First-principles data

- rhombohedral NaSr3SbO6(01-12) (space group R-3c), top layer half a layer of NaSr, then O: r2SCAN E_surf 1.2 J/m^2
- SnGeO4 (space group Cmmm), (100) surface, ending in O over SnGeO2: r2SCAN E_surf 1.3 J/m^2
- Mg2InPN4 (space group Pmn21), (230) surface, ending in MgIn (out of Mg4In2P2N4) over N, N, Mg3InP2N4 (out of Mg4In2P2N4) and N: r2SCAN E_surf 1.6 J/m^2
- TaFe2 (space group P63/mmc), (10-11) surface, ending in half a plane of Fe over 2 Fe: r2SCAN E_surf 2.9 J/m^2
- triclinic V2S3(301) (space group P-1), top layer V2S3, then V2S3: r2SCAN E_surf 0.8 J/m^2
- orthorhombic La2HfSe5(100) (space group Pnma), top layer Se, then Se and 2 La: r2SCAN E_surf 0.8 J/m^2
- NdRhSi2 (space group Cmcm), (110) surface, ending in Nd over Si: r2SCAN E_surf 1.5 J/m^2
- orthorhombic Ta2O5(021) (space group Pbam), top layer O, then TaO: r2SCAN E_surf 0.6 J/m^2
- hexagonal Ho(OH)3(11-20) (space group P6_3/m), top layer 2 H, then O and O: r2SCAN E_surf 0.4 J/m^2
- Sn3Te2Se (space group P-3m1), (10-10) surface, ending in Sn (out of SnTe) over Te (out of SnTe) and SnSe: r²SCAN+rVV10 E_surf 0.4 J/m^2
- trigonal Rb2NbF6(01-11) (space group P-3m1), top layer 2 F, then F: r2SCAN E_surf 0.2 J/m^2
- C15 LaRh2(110), top layer half a layer of Rh, then LaRh: r2SCAN E_surf 1.6 J/m^2
- triclinic MgGe2O5(001) (space group P-1), top layer half a layer of GeO2, then O: r2SCAN E_surf 1.4 J/m^2
- monoclinic Mn2Ga2Ge(100) (space group C2/m), top layer half a layer of Ge, then MnGa: r2SCAN E_surf 1.1 J/m^2
- PbS3 (space group P21/m), (100) surface, ending in Pb over S: r²SCAN+rVV10 E_surf 0.2 J/m^2
- ε-Fe2N(11-21), top layer half a layer of N, then 3 Fe: r2SCAN E_surf 1.1 J/m^2
- rhombohedral In6MoO12(11-20) (space group R-3), top layer In, then O, O, In and O: r2SCAN E_surf 1.1 J/m^2
- Cs2LiLuCl6 (space group Fm-3m), (110) surface, ending in half a plane of Cl over Cs2LiLuCl2: r²SCAN+rVV10 E_surf 0.3 J/m^2
- Fe2AlO4 spinel(111) (space group Fd-3m), top layer half a layer of Fe, then Al: r2SCAN E_surf 1.8 J/m^2
- hexagonal SmZnTl(11-24) (space group P6_3/mmc), top layer SmZnTl, then SmZnTl: r2SCAN E_surf 1.0 J/m^2
- L12 ScRh3(110), top layer half a layer of Rh, then ScRh: r2SCAN E_surf 2.2 J/m^2
- chalcopyrite ZnGeSb2(001) (space group I-42d), top layer half a layer of Sb, then ZnGe: r²SCAN+rVV10 E_surf 0.8 J/m^2
- stannite-type Cu2CdSnSe4(001), top layer half a layer of Cu, then 2 Se: r2SCAN E_surf 0.3 J/m^2
- orthorhombic K2ReOCl5(100) (space group Pnma), top layer half a layer of Cl, then Cl: r²SCAN+rVV10 E_surf 0.2 J/m^2
- α-Cu3V2O8(010) (space group P-1), top layer half a layer of Cu, then O: r2SCAN E_surf 0.8 J/m^2
- rhombohedral Mg4Pd3Au(10-11) (space group R-3m), top layer half a layer of Au, then Mg: r2SCAN E_surf 1.3 J/m^2
- orthorhombic Cr2IrB2(010) (space group Pnnm), top layer B, then Ir: r2SCAN E_surf 3.3 J/m^2
- monoclinic HfSe3(10-1) (space group P2_1/m), top layer Se, then 2 Se: r²SCAN+rVV10 E_surf 0.3 J/m^2
- tetragonal CaY4Ag5(101) (space group P4/mmm), top layer YAg, then YAg and CaAg: r2SCAN E_surf 1.2 J/m^2
- monoclinic La2AgSn2(001) (space group C2/m), top layer Sn, then Ag: r2SCAN E_surf 0.8 J/m^2
- monoclinic YMgAu4(11-2) (space group C2/m), top layer YMgAu4, then YMgAu4: r2SCAN E_surf 0.9 J/m^2
- rhombohedral InGeSe(0001) (space group R-3m), top layer Se, then In: r²SCAN+rVV10 E_surf 0.1 J/m^2